crystal	space group	system	functional	result
Pb4Ca2TeSe3S2	Pmm2	-	N12-SX	median optical transition energy E_med 3.800 eV
Na15Rb2CsAs6	P31m	-	M11	median optical transition energy E_med 7.811 eV
WIn2TlO3F3	R3	-	DFT (PBEsol)	median optical transition energy E_med 4.740 eV; directionally averaged hole effective mass (harmonic mean) 1.111 m₀
CoAsP	P21/c	-	r²SCAN0	median optical transition energy E_med 4.155 eV
TiZrMg2O6	R3	-	HSE06+BSE	median optical transition energy E_med 7.918 eV
TiNa2F6	P-31m	-	PBE0	median optical transition energy E_med 12.30 eV
wurtzite ZnO	P63mc	Ca substituting for Zn, 1 in 18	DFT (PBEsol)	median optical transition energy E_med 6.701 eV
Y2SrF8	C2/m	-	DFT (PBEsol)	median optical transition energy E_med 12.04 eV; directionally averaged hole effective mass (harmonic mean) 3.847 m₀
W6Lu3LaO24	P1	-	HSE06 hybrid DFT	median optical transition energy E_med 9.673 eV
ScTaO4	Pnc2	-	HSE06 hybrid DFT	median optical transition energy E_med 9.403 eV
SnCdNaKS4	C2	-	TPSSh	median optical transition energy E_med 6.758 eV
WMoZrO8	Cc	-	SCAN	median optical transition energy E_med 7.128 eV
RuOs2P12	P-1	-	MGGAC	median optical transition energy E_med 5.093 eV
AlIn2PAs2	Pm	-	r²SCAN+rVV10	median optical transition energy E_med 4.327 eV
Ti2Cu2TlCsSe6	Pm	-	BEEF-vdW	median optical transition energy E_med 2.405 eV
TiLi2K2Se4	C222	-	HSE06 hybrid DFT	median optical transition energy E_med 6.527 eV